AlAs, interstitial Si atom, charge +2, no free-carrier scattering / r2SCAN + T-matrix and Boltzmann transport (remark: this method missed its lab check on dopants that give free carriers; the defect's scattering is probably a little low) / lattice thermal conductivity at 300 K (1e17 defects/cm³): 99.8 W/(m K) / lattice thermal conductivity at 300 K (1e18 defects/cm³): 94.1 W/(m K) / lattice thermal conductivity at 300 K (1e19 defects/cm³): 68.2 W/(m K) / lattice thermal conductivity at 300 K (1e20 defects/cm³): 28.0 W/(m K) / lattice thermal conductivity at 300 K (1e21 defects/cm³): 10.0 W/(m K)
3C-SiC (F-43m), Mn on Si's site, charge +1, 2 unpaired electrons, no free-carrier scattering, 1e20 defects/cm³ / HSE06 (partly with r2SCAN force constants) + T-matrix and Boltzmann transport (remark: the same calculation in r2SCAN missed its lab check on dopants that give free carriers; the defect's scattering is probably a little low; leaves out scattering by the defect's spin or reorientation; may not be converged in the phonon mesh; from a small supercell, whose images affect the defect strongly) / lattice thermal conductivity at 300 K (with only the defect's force-constant change): 376 W/(m K)
MgO (Fm-3m), interstitial Fe, charge +2, 4 unpaired electrons, no free-carrier scattering, 1e20 defects/cm³ / HSE06 (partly with r2SCAN force constants) + T-matrix and Boltzmann transport (remark: the same calculation in r2SCAN missed its lab check on dopants that give free carriers; the defect's scattering is probably a little low; leaves out scattering by the defect's spin or reorientation) / lattice thermal conductivity at 300 K (with only the defect's force-constant change, as if it had no mass): 32.0 W/(m K)
ZnInGaO₄ (R3m), Zn-site As, ordered model, charge +3, no free-carrier scattering, 1e20 defects/cm³, averaged over directions / r2SCAN + T-matrix and Boltzmann transport (remark: this method missed its lab check on dopants that give free carriers; the defect's scattering is probably a little low; the real, disordered material conducts heat much less well) / lattice thermal conductivity at 300 K (free paths limited by boundaries to 20 nm): 4.37 W/(m K) / lattice thermal conductivity at 300 K (free paths limited by boundaries to 100 nm): 6.83 W/(m K) / lattice thermal conductivity at 300 K (free paths limited by boundaries to 1000 nm): 11.1 W/(m K)
wurtzite BeO, O-site S, neutral, 1e20 defects/cm³, averaged over directions / HSE06 (partly with r2SCAN force constants) + T-matrix and Boltzmann transport (remark: the same calculation in r2SCAN missed its lab check) / lattice thermal conductivity at 300 K (free paths limited by boundaries to 20 nm): 46.9 W/(m K) / lattice thermal conductivity at 300 K (free paths limited by boundaries to 100 nm): 107 W/(m K) / lattice thermal conductivity at 300 K (free paths limited by boundaries to 1000 nm): 178 W/(m K)
AlN, Al-site Ta, neutral, 2 unpaired electrons, 1e20 defects/cm³, averaged over directions / PBEsol (partly with r2SCAN force constants) + T-matrix and Boltzmann transport (remark: the same calculation in r2SCAN missed its lab check; leaves out scattering by the defect's spin or reorientation) / lattice thermal conductivity at 300 K (with only the defect's mass change): 113 W/(m K) / lattice thermal conductivity at 300 K (with only the defect's force-constant change): 185 W/(m K)
bixbyite In₂O₃ (Ia3̄), interstitial Fe atom, charge +3, 5 unpaired electrons, no free-carrier scattering, 1e20 defects/cm³ / r2SCAN + T-matrix and Boltzmann transport (remark: this method missed its lab check on dopants that give free carriers; the defect's scattering is probably a little low; leaves out scattering by the defect's spin or reorientation) / lattice thermal conductivity at 300 K (with only the defect's force-constant change, as if it had no mass): 6.77 W/(m K)
wurtzite GaN (P63mc), Ca on Ga's site, charge -1, no free-carrier scattering, averaged over directions / r2SCAN + T-matrix and Boltzmann transport (remark: this method missed its lab check on dopants that give free carriers; the defect's scattering is probably a little low) / lattice thermal conductivity at 300 K (1e17 defects/cm³): 240 W/(m K) / lattice thermal conductivity at 300 K (1e18 defects/cm³): 238 W/(m K) / lattice thermal conductivity at 300 K (1e19 defects/cm³): 217 W/(m K) / lattice thermal conductivity at 300 K (1e20 defects/cm³): 133 W/(m K) / lattice thermal conductivity at 300 K (1e21 defects/cm³): 45.7 W/(m K)
alpha-Ga₂O₃ (R3̄c), Ga-site P, neutral, 1e20 defects/cm³, averaged over directions / r2SCAN + T-matrix and Boltzmann transport (remark: this method missed its lab check) / lattice thermal conductivity at 300 K (with only the defect's mass change): 16.0 W/(m K) / lattice thermal conductivity at 300 K (with only the defect's force-constant change): 14.1 W/(m K)
zinc-blende Ge₀.₅Si₀.₅ (F4̄3m), Ge-site Cu, ordered model, charge -1, no free-carrier scattering, 1e20 defects/cm³ / r2SCAN + T-matrix and Boltzmann transport (remark: this method missed its lab check on dopants that give free carriers; rough, as its electronic state depends on the k-points; the real, disordered material conducts heat much less well; sensitive to a small gap between the defect's levels) / lattice thermal conductivity at 300 K (free paths limited by boundaries to 20 nm): 7.26 W/(m K) / lattice thermal conductivity at 300 K (free paths limited by boundaries to 100 nm): 13.4 W/(m K) / lattice thermal conductivity at 300 K (free paths limited by boundaries to 1000 nm): 19.2 W/(m K)
cubic BP, interstitial Cu atom, charge +1, no free-carrier scattering, 1e20 defects/cm³ / PBEsol (partly with r2SCAN force constants) + T-matrix and Boltzmann transport (remark: the same calculation in r2SCAN missed its lab check on dopants that give free carriers) / lattice thermal conductivity at 300 K (free paths limited by boundaries to 20 nm): 28.3 W/(m K) / lattice thermal conductivity at 300 K (free paths limited by boundaries to 100 nm): 67.0 W/(m K) / lattice thermal conductivity at 300 K (free paths limited by boundaries to 1000 nm): 113 W/(m K)
Ge, substitutional Pb atom, neutral, 1e20 defects/cm³ / r2SCAN + T-matrix and Boltzmann transport (remark: this method missed its lab check) / lattice thermal conductivity at 300 K (with only the defect's mass change): 38.4 W/(m K) / lattice thermal conductivity at 300 K (with only the defect's force-constant change): 51.1 W/(m K)
InP, P-site Bi, neutral, 1e20 defects/cm³ / HSE06 (partly with r2SCAN force constants) + T-matrix and Boltzmann transport (remark: the same calculation in r2SCAN missed its lab check) / lattice thermal conductivity at 300 K (with only the defect's mass change): 25.5 W/(m K) / lattice thermal conductivity at 300 K (with only the defect's force-constant change): 41.6 W/(m K)
diamond cubic Si (Fd-3m), Au on Si's site, charge -1, no free-carrier scattering / HSE06 (partly with r2SCAN force constants) + T-matrix and Boltzmann transport (remark: the same calculation in r2SCAN missed its lab check on dopants that give free carriers; rough, as it's largely extrapolated to long waves; rough, as its electronic state depends on the k-points; the force constants are rough) / lattice thermal conductivity at 300 K (1e21 defects/cm³): 11.8 W/(m K)
GaAs, Ga-site P, charge +2, no free-carrier scattering, 1e20 defects/cm³ / PBEsol (partly with r2SCAN force constants) + T-matrix and Boltzmann transport (remark: the same calculation in r2SCAN missed its lab check on dopants that give free carriers; the defect's scattering is probably a little low) / lattice thermal conductivity at 300 K (with only the defect's force-constant change): 29.4 W/(m K)
AlSb (F-43m), C on Sb's site, charge -1, no free-carrier scattering, 1e20 defects/cm³ / PBEsol (partly with r2SCAN force constants) + T-matrix and Boltzmann transport (remark: the same calculation in r2SCAN missed its lab check on dopants that give free carriers; the defect's scattering is probably a little low) / lattice thermal conductivity at 300 K (free paths limited by boundaries to 20 nm): 3.16 W/(m K) / lattice thermal conductivity at 300 K (free paths limited by boundaries to 100 nm): 6.02 W/(m K) / lattice thermal conductivity at 300 K (free paths limited by boundaries to 1000 nm): 12.0 W/(m K)
InAs, interstitial H atom, charge +1, no free-carrier scattering, 1e20 defects/cm³ / HSE06 (partly with r2SCAN force constants) + T-matrix and Boltzmann transport (remark: the same calculation in r2SCAN missed its lab check on dopants that give free carriers; the defect's scattering is probably a little low; rough, as an atom is too loosely held to be harmonic) / lattice thermal conductivity at 300 K (with only the defect's force-constant change, as if it had no mass): 13.6 W/(m K)
β-Si3N4 (P63/m), interstitial Li, charge +1, no free-carrier scattering, 1e20 defects/cm³, averaged over directions / PBEsol (partly with r2SCAN force constants) + T-matrix and Boltzmann transport (remark: the same calculation in r2SCAN missed its lab check on dopants that give free carriers; the defect's scattering is probably a little low; this method makes the pure crystal's conductivity far too high; rough, as an atom is too loosely held to be harmonic) / lattice thermal conductivity at 300 K (with only the defect's force-constant change, as if it had no mass): 142 W/(m K)
diamond (C), substitutional Cl atom, charge +1, no free-carrier scattering, 1e20 defects/cm³ / HSE06 (partly with r2SCAN force constants) + T-matrix and Boltzmann transport (remark: the same calculation in r2SCAN missed its lab check on dopants that give free carriers; from a small supercell, whose images affect the defect strongly) / lattice thermal conductivity at 300 K (with only the defect's mass change): 991 W/(m K) / lattice thermal conductivity at 300 K (with only the defect's force-constant change): 605 W/(m K)
ZnO, vacancy on O's site, neutral, 1e20 defects/cm³, averaged over directions / PBEsol (partly with r2SCAN force constants) + T-matrix and Boltzmann transport (remark: the same calculation in r2SCAN missed its lab check; a lower structure may have been missed; this charge state may not be the stable one) / lattice thermal conductivity at 300 K (free paths limited by boundaries to 20 nm): 8.53 W/(m K) / lattice thermal conductivity at 300 K (free paths limited by boundaries to 100 nm): 14.9 W/(m K) / lattice thermal conductivity at 300 K (free paths limited by boundaries to 1000 nm): 23.6 W/(m K)
BN (F-43m), In on B's site, neutral / HSE06 (partly with r2SCAN force constants) + T-matrix and Boltzmann transport (remark: the same calculation in r2SCAN missed its lab check; from a small supercell, whose images affect the defect strongly) / lattice thermal conductivity at 300 K (1e17 defects/cm³): 897 W/(m K) / lattice thermal conductivity at 300 K (1e18 defects/cm³): 855 W/(m K) / lattice thermal conductivity at 300 K (1e19 defects/cm³): 693 W/(m K) / lattice thermal conductivity at 300 K (1e20 defects/cm³): 320 W/(m K) / lattice thermal conductivity at 300 K (1e21 defects/cm³): 81.0 W/(m K)
alpha-Al₂O₃ (R3̄c), interstitial Cu atom, charge +1, no free-carrier scattering, 1e20 defects/cm³, averaged over directions / r2SCAN + T-matrix and Boltzmann transport (remark: this method missed its lab check on dopants that give free carriers; the defect's scattering is probably a little low; rough, as an atom is too loosely held to be harmonic) / lattice thermal conductivity at 300 K (with only the defect's force-constant change, as if it had no mass): 30.6 W/(m K)